Ge2WF8 (P-1, triclinic)
functional: r²SCAN+U+rVV10
ΔE_f: -2.4 eV atom⁻¹

SmRu2B2 (Fddd)
functional: r2SCAN
Im ε_inter at ħω = 0.5 eV: 43
Im ε_inter at ħω = 0.75 eV: 26
Im ε_inter at ħω = 1 eV: 21
Im ε_inter at ħω = 1.25 eV: 22
Im ε_inter at ħω = 1.5 eV: 22
Im ε_inter at ħω = 2 eV: 24

BaFe2P4O14 (C2/c, monoclinic)
functional: r²SCAN+U
stiffness matrix element C46: 12.2 GPa

ZnRhBa (P-6m2, hexagonal)
functional: r2SCAN
real part of the dielectric function at 633 nm: 1.7
ε″(633 nm): 16

PtMn2Sr8N8 (C2/m, monoclinic)
functional: r2SCAN
density of states at the Fermi energy including spin-orbit interaction: 0.38 per eV per atom

Mn2MgCs3Cl9 (R3m, rhombohedral)
functional: r²SCAN+U+rVV10
n-type DOS effective mass: 8.5 m_0
effective conduction band density of states (300 K): 6.2e+20 cm^-3
gap to the next-higher conduction band in the same spin channel: 0.02 eV
hole eff. mass: 5.8 m_0
hole DOS mass m_dh: 6.3 m_0
effective density of states in the valence band at 300 K: 4e+20 cm^-3

CuBa2PO (P21/m, monoclinic)
functional: r2SCAN
energy above the convex hull: 60 meV/atom
cohesive energy per atom: 4.41 eV atom⁻¹
theoretical density: 5.40 g/cc

PuPtCa2O6 (C2/m, monoclinic)
functional: r²SCAN shifted to the HSE06 gap
theoretical absorption onset energy minus bandgap: 0.12 eV
direct absorption onset at α = 10 μm⁻¹: 1.76 eV
α_direct at λ = 589 nm: 16 per μm
ideal solar cell efficiency for a 0.5 μm thick absorber with direct absorption only: 26.4 %

Ni15Al4Sn (P4/mmm)
functional: r2SCAN
K_0: 198 GPa

TaBiF8 (P21/m, monoclinic)
functional: r²SCAN+rVV10
K_0: 32 GPa

Te17Se12 (P1, triclinic)
functional: r²SCAN+rVV10
effective mass of holes in a direction inclined at 7° to [1−1−1]: 0.50 m_0
effective mass of holes in a direction inclined at 20° to [101]: 2.6 m_0
effective mass of holes in a direction inclined at 11° to [110]: 6.5 m_0

Ta2Hf3Ge3 (P63/mcm, hexagonal)
functional: r2SCAN
Ge 4p PDOS per atom integrated over occupied states: 3.0
mean energy of the filled germanium 4p states measured from the Fermi level: -3.82 eV